First-principles data

1. amorphous In-Ga oxide (In:Ga = 1:5), random O atom, defect-free: LAK with a full core hole on r²SCAN geometries (remark: such values missed their lab check; a learned potential made the glass) center of gravity of the O K-edge absorption from 528 to 548 eV (mean of 64 sites, 1 eV broadening, energy scale calibrated to the measured ZnO peak) 538.82 eV, lowest O K-edge XAS centroid among 64 sites (528–548 eV window, 1 eV broadening, aligned to the experimental peak of ZnO) 538.21 eV, centroid energy E_c of the O K-edge X-ray absorption spectrum (integration window 528–548 eV, 1 eV broadening, measured ZnO peak as energy calibrant, largest value for 64 sites) 539.71 eV, 1σ scatter in the centre of gravity of the oxygen K-edge absorption among 64 sites 0.28 eV, E_centroid (O K-edge XAS, 528–548 eV, 1 eV broadening, calibrated to expt. ZnO peak, avg. of the 37 sites bonded to 3 Ga) 538.93 eV, site-averaged O K-edge NEXAFS centroid for the 21 atoms with a first coordination shell of 1 In and 2 Ga (528–548 eV window, 1 eV broadening, calibrated to the experimental peak position of ZnO) 538.65 eV
2. amorphous In-Ga-Zn oxide (In:Ga:Zn = 1:2:1), O atom (of those within 4 Å) whose 1s level changes most at an O vacancy (charge +2): r²SCAN with half a core hole (remark: such values missed their lab check; a learned potential made the glass; some sites aren't minima in HSE06; some sites include a lasting rearrangement of the glass) site-averaged O K-edge NEXAFS centroid for the 3 atoms with a first coordination shell of 1 In and 2 Ga (528–548 eV window, 1 eV broadening, calibrated to the experimental peak position of ZnO) 538.71 eV, spectral center of mass of the oxygen K-edge XAS within 528–548 eV, after 1 eV broadening and alignment to the measured ZnO peak, mean over the 4 oxygen sites whose bonded neighbors are 1 indium, 2 gallium and 1 zinc 538.71 eV, shift in the O K-edge absorption threshold from that of the same atom with no defect, average of 34 sites -0.25 eV, defect-induced shift of the O K-edge XAS onset for the same atom (lowest of 34 sites) -1.58 eV, change in onset energy of an atom's O K-edge absorption on introducing the defect, highest of 34 sites 0.65 eV, 1σ(ΔE_onset) for O K-edge absorption over 34 sites 0.47 eV